| Compound | Space group | Theory | Volume [Å³ per atom] |
|---|---|---|---|
| TiP2 | I4/mcm | DFT (r2SCAN) | 15.1 |